{"compound": "anatase TiO2(001) surface hydroxylated with 4.7 singly coordinated (terminal) OH per nm²", "system": "reaction O-Ti(OtBu)3* + H2O → O-Ti(OH)(OtBu)2* + tBuOH (co-reactant's ligand exchange; following O-H* + Ti(OtBu)4 → O-Ti(OtBu)3* + tBuOH; the grafted Ti is bonded to one O and one OH of the surface), 1.28 nm² cell", "method": "RPBE//r²SCAN+rVV10", "remark": "r2SCAN+rVV10 missed its lab check on barriers; the path ends above the lowest product, and the step's own rise may be far lower", "max(Ej − Ei) over all states i and later states j of the reaction path, including the desorbed state [eV]": 0.78}
{"compound": "inward diffusion of H at the stepped Ru(10-15) surface", "system": "the most weakly bound atom of an adsorbed layer of 9.9 H atoms/nm² (10 per cell), with the others left on the surface, from its most stable site on the surface to that up to 2.15 Å deep", "method": "RPBE on rescaled rev-vdW-DF2 geometries", "remark": "not checked against measurements", "overall ΔE‡ (no ZPE correction) [eV]": 1.06}
{"compound": "amorphous SiO2 with 1.4 free OH per nm²", "system": "etch step (*O)3Si(OH) + HF(g) + NH3(g) → (*O)2SiF(OH) + *OH + NH3(g) (HF breaking the Si-O back bond, with NH3 as the proton's relay), at the Si that starts bonded to O at 1.62, O at 1.63, O at 1.65 and O at 1.66 Å, whose 1.66 Å bond breaks, 1.45 nm² cell", "method": "rev-vdW-DF2//r²SCAN+rVV10", "remark": "r2SCAN+rVV10 missed its lab check on barriers; a higher saddle may lie on the way; one patch of a glass that a learned potential made; one site of one small amorphous model; other bonds change too; the saddle covers only a later part of the step; the saddle may be that of another motion; the surface is metastable, as it has a lower form", "max(E_later − E_earlier) over all pairs of states on the reaction pathway, desorption included [eV]": 0.79}
{"compound": "hydroxylated monoclinic ZrO2 (-111) with terminal OH, bridging OH and H2O densities of 2.3, 2.3 and 2.3 nm⁻² respectively", "system": "reaction O-H* + SiH3(NiPr2) → O-SiH3* + HNiPr2 (first ligand exchange), 1.33 nm² cell", "method": "ωB97M-V//r²SCAN+rVV10", "remark": "r2SCAN+rVV10 missed its lab check on barriers; other bonds change too; the path ends above the lowest product, and the step's own rise may be far lower", "max(Ej − Ei) over all states i and later states j of the reaction path, including the desorbed state [eV]": 0.99}
{"compound": "nitrogen diffusion from below toward the Cu(100) surface", "system": "the most weakly bound atom of an adsorbed layer of 5.1 N atoms/nm² (3 per cell), with the others left on the surface, from its most stable site 2.15 to 4.3 Å deep to that up to 2.15 Å deep", "method": "r²SCAN+rVV10 on rescaled rev-vdW-DF2 geometries", "remark": "not checked against measurements", "overall ΔE‡ (no ZPE correction) [eV]": 1.06}
{"compound": "F-terminated wurtzite ZnO(10-10) with 11.9 F/nm²", "system": "ligand transfer F* + GeCl4 → Cl* + GeFCl3, which hands Cl to a top Zn atom (originally bonded to 4 F and 1 O), 1.34 nm² cell", "method": "RPBE//r²SCAN+rVV10", "remark": "r2SCAN+rVV10 missed its lab check on barriers; a more strongly bound state lies off this path; the surface is metastable, as it has a lower form", "largest cumulative energy rise from any state to a later one on the reaction and desorption pathway [eV]": 1.04}
{"compound": "fluorinated α-Al2O3(0001), with 10.2 F per nm²", "system": "ligand transfer F* + Zn(C2H5)2 → C2H5* + ZnF(C2H5), which hands C2H5 to a top Al atom (originally bonded to 2 O and 2 F), 1.37 nm² cell", "method": "ωB97M-V//r²SCAN+rVV10", "remark": "r2SCAN+rVV10 missed its lab check on barriers; a more strongly bound state lies off this path; the starting site has a lower form", "largest cumulative energy rise from any state to a later one on the reaction and desorption pathway [eV]": 1.16}
{"compound": "migration of atomic carbon out toward the stepped (211) face of rhodium", "system": "1.4 C atoms/nm², from its most stable site up to 2.15 Å deep to that on the surface", "method": "RPBE on rescaled rev-vdW-DF2 geometries", "remark": "the same calculation in rev-vdW-DF2 missed its lab check", "overall ΔE‡ (no ZPE correction) [eV]": 0.74}